Crystal; Case; Theory; Remark; ¹⁷O quadrupolar coupling constant C_Q [MHz]
amorphous InGaZnO4 (cooled at 270 K/ps); "O atom (bonded to 1 In, 1 Ga and 1 Zn; 3.05 Å from the defect) at an O vacancy (charge 0; the missing O was bonded to 2 In and 2 Zn; nearest metals Zn at 1.5 Å, Zn at 1.9 Å, In at 1.9 Å, In at 2.4 Å and Ga at 3.5 Å)"; HSE06 on r2SCAN geometries; "such values missed their lab check; a learned potential made the glass"; 5.08